crystal & symmetry & system & method & electron affinity χ [eV] \\
\hline
mercury zinc telluride (HgZnTe2) & R3m & (11-20)-oriented surface, 8.9 Å film & DFT-PBEsol & 4.0 \\